Simulation summary

Formula & Symmetry & Case & Theory & Remark & Hf 4f binding energy shift from the defect-free crystal in the initial-state approximation, for one atom 1.9 Å from the defect centre (lower value of 2 site types at this distance) [eV] & Initial-state Hf 4f core-level shift (CLS, binding-energy scale) from pristine bulk for one atom in the shell 1.9 Å from the defect center, higher in value of the shell's 2 site classes [eV] & Hf 4f initial-state CLS (binding-energy scale, perfect-crystal reference) of one atom at a distance of 2.7 Å from the defect centre [eV] & Hf 4f initial-state CLS (binding-energy scale, perfect-crystal reference) of one atom at a distance of 3.1 Å from the defect centre [eV] & Hf 4f initial-state CLS (binding-energy scale, perfect-crystal reference) of one atom at a distance of 3.3 Å from the defect centre [eV] & Hf 4f initial-state CLS (binding-energy scale, perfect-crystal reference) of one atom at a distance of 5.0 Å from the defect centre [eV] \\
\hline
monoclinic HfO2 & P21/c & C on O's site next to a vacancy of O, charge 0, on the O site with 3 Hf at 2.04 to 2.14 Å and the O site with 4 Hf at 2.14 to 2.25 Å & r²SCAN & such values missed their lab check, which had only other elements; the frozen core may make Hf's shifts 10 to 20% too large & -0.75 & -0.62 & -0.38 & -0.23 & 0.29 & 0.26 \\